Ag1 Mn1 O2 [C2/m], (100)-plane biaxial strain: -2% / TPSS (remark: not the ground state) / net magnetic moment: 1.00 μB/atom
Rb2TlGaSe6 [Cm] / GGA-PBEsol / density: 5.092 g/cm³ / mean distance to the nearest neighbour: 2.763 Å / lattice constant a: 10.71 Å / lattice constant b: 7.899 Å / lattice constant c: 7.088 Å / β of the conventional cell: 90.62 °